Simulation summary

## MnH2Te2 (space group C2/m)
r2SCAN+rVV10 results
mean interband ε2 from 800 to 2500 nm: 9.7

## La3Ni2Si4 (space group C2/m)
r2SCAN results
mean interband ε2 from 800 to 2500 nm: 28

## AgAu2SiTe4 (space group I-42m)
r2SCAN+rVV10 results
mean interband ε2 from 800 to 2500 nm: 8.3

## Hf2TlC MAX phase
r2SCAN results
mean interband ε2 from 800 to 2500 nm: 23

## Heusler Cu2HfAl (space group Fm-3m)
r2SCAN results
mean interband ε2 from 800 to 2500 nm: 9.4

## Sc3Ta2NbC6 (space group C2/m)
r2SCAN results
mean interband ε2 from 800 to 2500 nm: 25

## Sc2MgPt9 (space group P4/mmm)
r2SCAN results
mean interband ε2 from 800 to 2500 nm: 27

## Sr2Zn4SnGe3 (space group P-4m2)
r2SCAN results
mean interband ε2 from 800 to 2500 nm: 17

## Ti3CrIr2 (space group Cmmm)
r2SCAN results
mean interband ε2 from 800 to 2500 nm: 34

## Hf2Ti3C4 (space group C2/m)
r2SCAN results
mean interband ε2 from 800 to 2500 nm: 19

## LaScGe3 (space group P63/mmc)
r2SCAN results
mean interband ε2 from 800 to 2500 nm: 23

## YSc4Al2 (space group R-3m)
r2SCAN results
mean interband ε2 from 800 to 2500 nm: 34